r2SCAN+rVV10 with PBEsol's Born charges and ε∞ gives a perovskite superlattice with SrTiO3 and SrHfO3 layered parallel to the (111) plane (3 and 1 cation planes in turn, stress-free, space group P-1, pseudocubic axes a ≤ b ≤ c, single domain at 0 K and fixed strain) (remark: this method missed its lab check; omits the quantum motion that keeps real SrTiO3 non-polar) a lowest principal static permittivity of 112, a middle principal static permittivity of 189 and a highest principal static permittivity of 258.
DFT (LDA) gives perovskite SrTiO3 with 1 Zn and 2 Nb both substituting for Ti per 4 formula units (lowest arrangement found, stress-free, space group P1, pseudocubic axes a ≤ b ≤ c, single domain at 0 K and fixed strain) (remark: the same calculation in r2SCAN+rVV10 missed its lab check; a very soft mode makes the permittivity uncertain along one axis; the cell is polar, so this may be a frozen ferroelectric's response; omits the quantum motion that keeps real SrTiO3 non-polar) a lowest principal static permittivity of 97.7, a middle principal static permittivity of 177 and a highest principal static permittivity of 298.
DFT-PBEsol predicts that Al-doped rutile TiO2 with 2 Al replacing Ti and 1 O vacancy per 16 formula units (one quasi-random cell, stress-free, space group Cm, the ideal rutile cell's axes a ≤ b, single domain at 0 K and fixed strain) (remark: the same calculation in r2SCAN+rVV10 missed its lab check; the cell is polar, so this may be a frozen ferroelectric's response; undoped rutile TiO2 comes out much too soft) has a lowest principal static permittivity of 72.4, a middle principal static permittivity of 191 and a highest principal static permittivity of 252.
DFT (LDA) predicts that rutile TiO2 ((001) film strained 25% of the way to the lattice of MoO2, space group I212121, the ideal rutile cell's axes a ≤ b, single domain at 0 K and fixed strain) (remark: the same calculation in r2SCAN+rVV10 missed its lab check; its symmetry isn't settled; undoped rutile TiO2 comes out much too soft) has a lowest principal static permittivity of 251, a middle principal static permittivity of 258 and a highest principal static permittivity of 500.
r2SCAN+rVV10 with PBEsol's Born charges and ε∞ gives a perovskite superlattice with SrTiO3 and BaZrO3 layered parallel to the (110) plane (2 and 2 cation planes in turn, stress-free, space group P2, pseudocubic axes a ≤ b, single domain at 0 K and fixed strain) (remark: this method missed its lab check; the cell is polar, so this may be a frozen ferroelectric's response; its symmetry isn't settled; omits the quantum motion that keeps real SrTiO3 non-polar) a lowest principal static permittivity of 32.1, a middle principal static permittivity of 59.8 and a highest principal static permittivity of 88.4.
DFT-PBEsol gives the perovskite polymorph of SrTiO3 ((110) film at +2% biaxial strain, space group Cc, pseudocubic axes a ≤ b, single domain at 0 K and fixed strain) (remark: the same calculation in r2SCAN+rVV10 missed its lab check; the cell is polar, so this may be a frozen ferroelectric's response; omits the quantum motion that keeps real SrTiO3 non-polar) a lowest principal static permittivity of 65.3, a middle principal static permittivity of 98.9 and a highest principal static permittivity of 130.
r2SCAN+rVV10 with PBEsol's Born charges and ε∞ predicts that the perovskite polymorph of SrTiO3 ((111) film clamped to the lattice of BaSnO3, space group Cc, pseudocubic axes a ≤ b ≤ c, single domain at 0 K and fixed strain) (remark: this method missed its lab check; the cell is polar, so this may be a frozen ferroelectric's response; omits the quantum motion that keeps real SrTiO3 non-polar) has a lowest principal static permittivity of 25.5, a middle principal static permittivity of 35.4 and a highest principal static permittivity of 75.4.
r2SCAN+rVV10 with PBEsol's Born charges and ε∞ gives a (001) superlattice of rutile TiO2 and HfO2 (3 and 1 cation planes in turn, stress-free, space group Imma, the ideal rutile cell's axes a ≤ b, single domain at 0 K and fixed strain) (remark: this method missed its lab check; undoped rutile TiO2 comes out much too soft) a lowest principal static permittivity of 36.2, a middle principal static permittivity of 97.6 and a highest principal static permittivity of 256.
DFT (LDA) gives the 8-formula-unit SrTiO3 perovskite supercell with 2 Ba substituted for Sr (one quasi-random cell, stress-free, space group Cm, pseudocubic axes a ≤ b ≤ c, single domain at 0 K and fixed strain) (remark: the same calculation in r2SCAN+rVV10 missed its lab check; a very soft mode makes the permittivity uncertain along one axis; the cell is polar, so this may be a frozen ferroelectric's response; its symmetry isn't settled; omits the quantum motion that keeps real SrTiO3 non-polar) a lowest principal static permittivity of 259, a middle principal static permittivity of 459 and a highest principal static permittivity of 640.
r2SCAN+rVV10 with PBEsol's Born charges and ε∞ predicts that rutile TiO2 with 1 Ca for Ti and 2 Ta for Ti in 16 formula units (lowest arrangement found, stress-free, space group P1, the ideal rutile cell's axes a ≤ b, single domain at 0 K and fixed strain) (remark: this method missed its lab check; the rutile cell can't hold a distortion that may lower it; functionals disagree on how polar it is; the cell is polar, so this may be a frozen ferroelectric's response; undoped rutile TiO2 comes out much too soft) has a lowest principal static permittivity of 133, a middle principal static permittivity of 139 and a highest principal static permittivity of 249.
DFT-PBEsol gives anatase TiO2 co-doped with 1 Al and 1 V on Ti sites per 16 formula units (lowest arrangement found, stress-free, space group P1, the ideal anatase cell's axes a ≤ b, single domain at 0 K and fixed strain) (remark: the same calculation in r2SCAN+rVV10 missed its lab check; the cell is polar, so this may be a frozen ferroelectric's response) a lowest principal static permittivity of 29.5, a middle principal static permittivity of 51.6 and a highest principal static permittivity of 56.6.
DFT (LDA) predicts that a (110) superlattice of rutile TiO2 and ZrO2 (1 and 1 cation planes in turn, stress-free, space group Pc, the ideal rutile cell's axes a ≤ b, single domain at 0 K and fixed strain) (remark: the same calculation in r2SCAN+rVV10 missed its lab check; the cell is polar, so this may be a frozen ferroelectric's response; undoped rutile TiO2 comes out much too soft) has a lowest principal static permittivity of 32.2, a middle principal static permittivity of 52.8 and a highest principal static permittivity of 153.
r2SCAN+rVV10 with PBEsol's Born charges and ε∞ gives MgO:Be (rock salt, 1 Be_Mg in 16 f.u.) ((001) film at +1% biaxial strain, space group Cm, pseudocubic axes a ≤ b, single domain at 0 K and fixed strain) (remark: this method missed its lab check; r2SCAN+rVV10 misses the rise in permittivity seen in real (Be,Mg)O films) a lowest principal static permittivity of 9.07, a middle principal static permittivity of 10.5 and a highest principal static permittivity of 10.8.
DFT-PBEsol gives anatase-type TiO2 containing 2 interstitial H and 1 Ti-site Zn for every 8 formula units (lowest arrangement found, stress-free, space group P1, the ideal anatase cell's axes a ≤ b, single domain at 0 K and fixed strain) (remark: the same calculation in r2SCAN+rVV10 missed its lab check) a lowest principal static permittivity of 23.4, a middle principal static permittivity of 64.7 and a highest principal static permittivity of 72.1.
r2SCAN+rVV10 with PBEsol's Born charges and ε∞ predicts that anatase-phase TiO2 with 2 Al substituted for Ti and 1 O atom removed in a cell of 8 formula units (lowest arrangement found, (001) film at +2% biaxial strain, space group P-1, the ideal anatase cell's axes a ≤ b, single domain at 0 K and fixed strain) (remark: this method missed its lab check) has a lowest principal static permittivity of 14.4, a middle principal static permittivity of 18.3 and a highest principal static permittivity of 22.6.
r2SCAN+rVV10 with PBEsol's Born charges and ε∞ predicts that a periodic stack of TiO2 and SnO2 (110) layers sharing one rutile lattice (3 and 1 cation planes in turn, stress-free, space group P1, the ideal rutile cell's axes a ≤ b, single domain at 0 K and fixed strain) (remark: this method missed its lab check; the rutile cell can't hold a distortion that may lower it; the cell is polar, so this may be a frozen ferroelectric's response; undoped rutile TiO2 comes out much too soft) has a lowest principal static permittivity of 40.0, a middle principal static permittivity of 43.9 and a highest principal static permittivity of 570.